DFT results

NiAs-type CoSb, (112̄0) surface, 5.7 Å film by DFT-r2SCAN (remark: doubtful) -> average nearest-neighbor distance 2.535 Å, film thickness (nucleus to nucleus) 3.998 Å, smallest interatomic separation 2.504 Å
hexagonal Ba₂CuZn in P6₃/mmc, No. 194, (101̄1) surface, 11.2 Å film by DFT-r2SCAN -> average nearest-neighbor distance 2.844 Å, film thickness (nucleus to nucleus) 11.08 Å, smallest interatomic separation 2.493 Å
Cr4AuGaC2 in P-6m2, (11-20) surface, 5.7 Å film by DFT-PBEsol -> average nearest-neighbor distance 2.072 Å, film thickness (nucleus to nucleus) 4.359 Å, smallest interatomic separation 1.869 Å
monoclinic HfTe₅ in Cm, No. 8, freestanding sheet, 3 layers by HSE06+D3 -> average nearest-neighbor distance 2.887 Å, height difference Δz between the highest and lowest atoms 18.25 Å, mean spacing of neighbouring layers 7.118 Å
tetragonal Cu₃InSe₄ in I4̄2m, No. 121, (100) surface, 11.2 Å film by DFT-r2SCAN -> average nearest-neighbor distance 2.385 Å, film thickness (nucleus to nucleus) 11.06 Å, smallest interatomic separation 2.284 Å
monoclinic Al₆AsSb₅ in C2, No. 5, (100) surface, 19.3 Å film by DFT-HSE06 -> average nearest-neighbor distance 2.582 Å, film thickness (nucleus to nucleus) 17.73 Å, smallest interatomic separation 2.448 Å
hexagonal Au₅Ta in P6̄2m, No. 189, (101̄0) surface, 17.1 Å film by DFT-r2SCAN -> average nearest-neighbor distance 2.764 Å, film thickness (nucleus to nucleus) 15.74 Å, smallest interatomic separation 2.708 Å
MgHgS2 in R-3m, (11-20) surface, 5.9 Å film by DFT-HSE06 -> average nearest-neighbor distance 2.360 Å, film thickness (nucleus to nucleus) 4.105 Å, smallest interatomic separation 2.288 Å
orthorhombic Ge₂PdPt₅Si in Amm2, No. 38, (010) surface, 22.8 Å film by DFT-r2SCAN -> average nearest-neighbor distance 2.470 Å, film thickness (nucleus to nucleus) 21.19 Å, smallest interatomic separation 2.393 Å
orthorhombic BiLuO₃ in Pnma, No. 62, (100) surface, 12.2 Å film by DFT-HSE06 -> average nearest-neighbor distance 2.154 Å, film thickness (nucleus to nucleus) 11.01 Å, smallest interatomic separation 2.099 Å
orthorhombic Rh₃Sb₄Sr₂ in Fmmm, No. 69, (110) surface, 10.3 Å film by DFT-r2SCAN -> average nearest-neighbor distance 2.709 Å, film thickness (nucleus to nucleus) 10.33 Å, smallest interatomic separation 2.516 Å
rhombohedral Ag₂BaGa₂Mg₂ in R3̄m, No. 166, (101̄1) surface, 3.9 Å film by DFT-r2SCAN -> average nearest-neighbor distance 2.734 Å, film thickness (nucleus to nucleus) 3.588 Å, smallest interatomic separation 2.488 Å
RhTa, film, in (001) orientation,, about 11 Å thick ({0001} on the underlying hexagonal axes), with Cu for the outermost Rh by DFT-PBEsol -> average nearest-neighbor distance 2.697 Å, height difference Δz between the highest and lowest atoms 9.005 Å, first-neighbor distance from a substitutional site to the film's host atoms 2.722 Å
rhombohedral Br₆Tl₂Zr in R3̄, No. 148, freestanding sheet, 2 layers by r2SCAN+rVV10 -> average nearest-neighbor distance 2.779 Å, height difference Δz between the highest and lowest atoms 8.936 Å, mean spacing of neighbouring layers 5.842 Å
PtZn₃, film, in (100) orientation,, about 8 Å thick, with Ni for the outermost Pt by DFT-PBEsol -> average nearest-neighbor distance 2.525 Å, height difference Δz between the highest and lowest atoms 5.545 Å, first-neighbor distance from a substitutional site to the film's host atoms 2.452 Å
monoclinic CuHgO₂ in C2/m, No. 12, (010) surface, 9.0 Å film by DFT-PBEsol -> average nearest-neighbor distance 1.939 Å, film thickness (nucleus to nucleus) 6.952 Å, smallest interatomic separation 1.830 Å